According to ωB97X-D3(BJ), gaseous Fe(CO)4(N2)⁻ (doublet, in loosely held pieces, anion of: tetracarbonyl(dinitrogen)iron) has a zero-point energy of 1.060 eV.
At the ωB97M-V//ωB97X-D3(BJ) level, gaseous TeH(NEt2) (name: (diethylamido)hydridotellurium) (remark: the ion is at best metastable) shows a change in the cation's energy on relaxing from the neutral's geometry of -0.94 eV.
At the r2SCAN meta-GGA level, a single Co impurity atom in glassy SiO2 with 1 OH group to 6 Si (mean over cells' lowest sites) (remark: not checked against measurements; the glass is a bond-switching model) shows a transition level above valence band (+2/+1) of 2.29 eV, a transition level above valence band (+1/0) of 3.09 eV and a transition level above valence band (0/-1) of 4.76 eV.
At the r2SCAN+rVV10 level, 4H-SiC(000-1):H (one H per top C atom) following adsorption of 6.1 O per square nanometre (0.98 nm² cell) (remark: a rebuilt layer, which a real surface needn't reach; on the hexagonally stacked one of this polytype's two terraces; this coverage is unstable against its neighbours, or a lower structure was missed) shows a mean Bader charge before the modification (lifted surface C bonded to 1 O of the added atoms) of -2.19 e and a mean Bader charge after the modification (lifted surface C bonded to 1 O of the added atoms) of 0.54 e.
At the dielectric-dependent range-separated hybrid r2SCAN level, In on Si's site in free-standing monolayer WSi2N4 (remark: a shallow level, mostly set by the cell's size; depends on the cell's size; such values missed their lab check) shows a transition level above valence band (0/-1) of 0.84 eV, a transition level below conduction band (0/-1) of 2.42 eV and a transition level relative to the vacuum level (0/-1) of -4.95 eV.
At the HSE06 hybrid DFT level, an ordinary O atom close to the interface between SiO2 and the underlying Si(110) (0.6 Å into the amorphous SiO2 from interface 2, total charge +1, reaction: H in a bond of the channel → H on the interface's O) (remark: one path at one site in one model; may include a change elsewhere in the stack; not checked against measurements) shows a forward barrier of 1.36 eV, a reverse barrier of 1.28 eV and a reaction energy (final less initial state) of 0.08 eV.
At the r2SCAN-D4/SMD//B3LYP-D4 level, the attack of HF on SiF3-OSn(OH)3 (a cluster representing tin silicate) that breaks the Si–O bond in water (3 further explicit waters, etchant at 1 mol/L, associative path) (remark: this method missed its lab check; the metal has fewer neighbors than in many solids, so may react far more easily than its film; the metal may hold too few waters; forms with a further bridge, which can be much lower, were left out) shows a Gibbs energy barrier at 25 °C (largest rise from the reactants or any minimum reached first) of 28.1 kJ/mol and a log10 of the Eyring rate per bond in s⁻¹ (25 °C, 1 mol/L of etchant) of 7.9.
According to DFT (PBEsol), the band of the O-H stretch of weakly hydrogen-bonded OH bonded to two Hf (one mode per cell) at the reacting site after the step O-H* + MoO2Cl2 → O-MoO2Cl* + HCl on HfO2(001) (monoclinic, hydroxylated, 7.6 bridging OH/nm²) (1.1 nm² cell) (remark: such values missed their lab check in r2SCAN+rVV10; the product may have lower forms) has a harmonic wavenumber of 3565 cm-1.
At the r2SCAN on HSE06 geometries level, substitutional Mg on the Al site paired with substitutional Mg on the Al site in alpha-Al2O3 (R-3c, No. 167) (charge 0, spin 1, about Ci symmetry, nucleus: Al with 6 O at 1.83 to 1.98 Å, 1.96 Å from the atom with the most spin, mean of 2 alike) shows a quadrupole coupling eQVzz/h of ²⁷Al of 2.87 MHz and a net spin on the atom (in its Voronoi cell) of -0.005 electrons.
According to r2SCAN with semicore states, an O atom (bonded to 4 In at 2.15 to 2.25 Å) in non-crystalline In–Ga–Zn oxide with [In]:[Ga]:[Zn] = 4:1:1 (defect-free, quenched sample 7) (remark: such values missed their lab check; a learned potential made the glass) has a quadrupole coupling C_Q of ¹⁷O of 2.63 MHz.
According to r2SCAN+rVV10 on rescaled rev-vdW-DF2 geometries, inward migration of fluorine at the aluminum-terminated θ-CuAl2(001) surface (the most weakly bound atom of an adsorbed layer of 9.6 F atoms/nm² (7 per cell), with the others left on the surface, from its most stable site up to 2.15 Å deep to that 2.15 to 5 Å deep) (remark: not checked against measurements; the layer reconstructs the surface, and other reconstructions may be lower; a whole plane shifted sideways, so it may depend on the slab's size; metastable, as a structure with a displaced host atom lies lower; a lower minimum on the outer side makes the barrier from there higher; the saddle leads to a state with a displaced host atom) has an overall barrier (without zero-point energy) of 0.75 eV.
At the HSE06 (partly with r2SCAN force constants) + T-matrix level, Zn on In's site in bixbyite In2O3 (Ia-3) (C2-symmetric In site, charge +3, 2 unpaired electrons) (remark: not checked against measurements; the defect's scattering is probably a little low; a charged defect's resonance can depend on the cell's size; leaves out scattering by the defect's spin or reorientation; rough, as an atom is too loosely held to be harmonic) shows a lowest resonant phonon-scattering frequency (sharp or broad, from the scattering phase shifts) of 1.7 THz.
At the r2SCAN meta-GGA level, interstitial O near the interface of Al2SiO5 on GaN(0001) (1.3 Å into the GaN from interface 2, the N face, (000-1), of GaN against Al2SiO5, bonded to 4 Ga at charge +2, bonded to 3 Ga at charge -2) (remark: one site in one model; a metastable level in HSE06; the same calculation in HSE06 missed its lab check) shows a transition level above valence band of GaN (+1/0) of 0.66 eV.
At the r2SCAN+rVV10//rev-vdW-DF2 level, the formation of SiCl3* and Cl* from SiCl4* on the Ni/Si-terminated NiSi(111) slab with Ni preadsorbed at an areal density of 7.8 nm⁻² (1.16 nm² cell) (remark: the same calculation in rev-vdW-DF2 missed its lab check on clean surfaces' barriers; DFT didn't follow the whole path; it binds differently on the clean surface) shows an energy of the transition state less that on the clean surface, both relative to the gas of -1.18 eV.
At the HSE06 hybrid DFT level, substitutional Zr on the Si site paired with substitutional Zr on the Si site in alpha-quartz O2Si (P3221, No. 154) (charge -1, spin 1/2, about C1 symmetry, nucleus: Zr with 4 O at 1.93 to 1.97 Å, part of the defect, 3.06 Å from the atom with the most spin) (remark: a lower, rearranged state exists) shows a net spin on the atom (in its Voronoi cell) of 0.260 electrons, a net s spin on the atom (in its PAW sphere) of 0.027 electrons, a net p spin on the atom (in its PAW sphere) of 0.008 electrons, a net d spin on the atom (in its PAW sphere) of 0.117 electrons and a net f spin on the atom (in its PAW sphere) of 0.002 electrons.
At the RPBE on rescaled r2SCAN geometries level, a free-standing 2.25 nm thick (010) film of TiSi2 (Cmcm) (16 atomic layers, both faces Si-terminated and cut 1.99 Å above the next Ti layer, 300 K, current along [001]) (remark: not checked against measurements) shows a ballistic conductance per width (Fermi level shifted by -0.2 eV) of 14.2 G₀/nm, a ballistic conductance per width (Fermi level shifted by -0.1 eV) of 13.7 G₀/nm, a ballistic conductance per width (Fermi level shifted by +0.1 eV) of 13.1 G₀/nm and a ballistic conductance per width (Fermi level shifted by +0.2 eV) of 12.8 G₀/nm.
According to HSE06 on r2SCAN geometries, an In atom (neighbours O at 2.03, 2.07, 2.09, 2.16 and 2.49 Å; nearest metal Zn at 3.09 Å; 4.51 Å from the defect) at an O vacancy holding one H (charge 0; as H on metal; the missing O was bonded to 2 In and 2 Ga; nearest metals Ga at 2.0 Å, In at 2.1 Å, Ga at 2.2 Å, In at 2.2 Å and Zn at 3.4 Å) in non-crystalline In–Ga–Zn oxide with [In]:[Ga]:[Zn] = 2:3:1 (remark: a learned potential made the glass; it may ionize in a larger cell; this form is never the stable one in HSE06) has a net s spin on the atom (in its PAW sphere) of 0.009 electrons, a net p spin on the atom (in its PAW sphere) of 0.004 electrons and a net d spin on the atom (in its PAW sphere) of 0.000 electrons.
According to RPBE//rev-vdW-DF2, atomic Br adsorbed on Al-terminated D023-ZrAl3(110) (remark: the same calculation in rev-vdW-DF2 missed its lab check) has an adsorption energy (negative if bound) of -3.22 eV and a formation energy (against HBr(g) and H2(g)) of -1.63 eV.
At the RPBE on r2SCAN geometries level, Os diffusion by exchange with a vacancy in cubic HfN (Fm-3m, No. 225) (on Hf's site, paired with a vacancy of Hf) (remark: not checked against measurements; activation energies built on it missed their lab check) shows a migration barrier (in all three dimensions) of 2.26 eV and a top of the highest hop in which the guest moves (above the lowest guest-vacancy pair) of 2.26 eV.
At the rev-vdW-DF2 level, CH3CH(CH3)OH(ads) → CH3C(CH3)OH(ads) + H(ads) on Ir(111) at a PF3 precoverage of 2.9 nm⁻² (1.03 nm² cell) (remark: this method missed its lab check on clean surfaces' barriers; any barrier to entering the layer is left out) shows an energy of the transition state relative to the gas-phase reactant of -0.19 eV.
At the r2SCAN meta-GGA level, B_Si near the Si3N4/Si(001) interface (0.7 Å into the Si from interface 1) (remark: one site in one model; shallow levels aren't counted; includes a wider rearrangement of the stack) shows a stable charge with the Fermi level at the VBM of Si of 1 e and a stable charge with the Fermi level at the CBM of Si of -1 e.
At the r2SCAN ΔSCF level, a Ga atom (with a share of the trapped electrons; neighbours O at 1.84, 1.97 and 1.98 Å; nearest metal Zn at 2.65 Å; 1.62 Å from the defect) at an O vacancy (charge 0; the missing O was bonded to 1 Ga and 3 Zn; nearest metals Zn at 1.6 Å, Ga at 1.6 Å, Zn at 1.8 Å, Ga at 3.0 Å and Zn at 3.0 Å) in amorphous Ga-Zn oxide (Ga:Zn = 1:1) (remark: not checked against measurements; a learned potential made the glass) shows a core-level Ga 2p binding-energy shift (relative to its element's mean in the defect-free film) of -0.18 eV.
At the HSE06 on r2SCAN+rVV10 geometries level, Sr and Ge co-doped wurtzite AlN (4.17% and 4.17% of cation sites, respectively) (stress-free, one quasi-random Al44Sr2Ge2N48 cell, uniform polarization reversal through the layered hexagonal structure) (remark: not checked against measurements) shows a switching barrier of 279.7 meV per formula unit.
According to HSE06 on r2SCAN geometries, a Zn atom (bonded to 4 O; 3.87 Å from the defect) at an O vacancy holding two H (charge 0; as two H on metals; the missing O was bonded to 4 Zn; nearest metals Zn at 1.9 Å, Zn at 1.9 Å, Zn at 2.3 Å, Zn at 2.4 Å and Zn at 3.1 Å) in a-InZnO (In:Zn = 1:5) (remark: such values missed their lab check; a learned potential made the glass) has a quadrupole coupling C_Q of ⁶⁷Zn of 37.5 MHz.
According to DD-r2SCAN, substitutional Ti on the Zr site paired with substitutional F on the O site in m-O2Zr (in its lowest form at each charge) (remark: not checked against measurements) has a relaxation volume (charge -1, Fermi level at the valence band top) of 1.6 Å³ and a relaxation volume (charge -1, Fermi level at the conduction band bottom) of 1.3 Å³.
At the HSE06-D3(BJ)//r2SCAN+rVV10 level, the reaction Hf(NMe2)3* + F* + Ga(NMe2)3(g) → Hf(NMe2)4* + GaF(NMe2)2(g) at a top Hf atom (originally bonded to 6 F; already out on the surface, 6.3 Å from its lattice site) on fluorinated monoclinic HfO2(-111), with 18.3 F per nm² (in a rebuilt form of the surface, 1.31 nm² cell) (remark: not checked against measurements; includes a rearrangement of the surface; the surface has many rebuilt forms, and lower ones may exist; the surface is metastable, as it has a lower form) shows a reaction energy of the ligand's uptake of 0.16 eV.
According to optB88-vdW//rev-vdW-DF2, Me-amd adsorbed on Ru(10-15) precovered with 17.7 Si per nm² (1.69 nm² cell, Me-amd: N,N'-dimethylacetamidinate) (remark: the same calculation in rev-vdW-DF2 missed its lab check on clean surfaces; the surface itself rearranges; the layer rearranges into a lower form than its reference; the layer is metastable; the clean surface's cell may differ in width) has a change in adsorption energy from the clean surface (positive if weaker) of 0.66 eV.
According to r2SCAN+rVV10, the etch step *Ni + *Br → NiBr(g) (the Ni is an adatom, and takes Br from the terrace) on NiAl(110) with 1.1 Br per nm² on its terrace (0.92 nm² cell) has a Bader charge of the reacting Al atom at the transition state of 1.91 e and a Bader charge of the reacting Br atom at the transition state of -0.65 e.
At the r2SCAN+rVV10 level, a 5-atom Ti cluster on Rh(111) (lowest form found, unreacted with the surface) (remark: this method missed its lab check; a larger cell may hold a lower, longer shape; the program warned about an electronic state; the slab's magnetism may be an artefact) shows a binding energy per atom against isolated adatoms (positive if bound) of -0.38 eV, an energy to detach one atom as an isolated adatom of -0.84 eV, an energy per atom relative to the bulk metal of -0.94 eV and a binding energy per atom against free atoms (positive if bound) of 5.81 eV.
At the DD-PBE0 on HSE06 geometries level, substitutional Zn on the Ga site paired with substitutional Hf on the Ga site in β-Ga2O3 (charge +1, spin 1/2, on the Ga site with 4 O at a mean 1.84 Å and the Ga site with 6 O at a mean 2.00 Å, about C1 symmetry, nucleus: Hf with 6 O at 1.97 to 2.18 Å, part of the defect, 4.7 Å from the atom with the most spin) shows a net spin on the atom (in its Voronoi cell) of 0.000 electrons.
At the r2SCAN on HSE06 geometries level, substitutional Co on the Ti site in rutile O2Ti (P42/mnm, No. 136) (charge +2, spin 3/2, about Cs symmetry, nucleus: Ti with 6 O at 1.82 to 2.17 Å, 2.17 Å from the atom with the most spin) (remark: hardly checked against measurements for such a metal; a lower, rearranged state exists; in a test radical the isotropic part was over 25% off the all-electron value) shows an isotropic ⁴⁷Ti hyperfine coupling a of 2.16 MHz and an axial ⁴⁷Ti hyperfine coupling b (A∥ = a + 2b) of -0.07 MHz.
According to RPBE//r2SCAN+rVV10, initially bare Si0.5Ge0.5(100), with buckled dimers (p(2×2)), after adsorbing 13.1 O per nm² (1.23 nm² cell) (remark: a rebuilt layer, which a real surface needn't reach; one random arrangement of the alloy; r2SCAN+rVV10 missed its lab check on level shifts) has a shift of the vacuum level from the unmodified surface (against the potential deep in the slab) of -0.49 eV.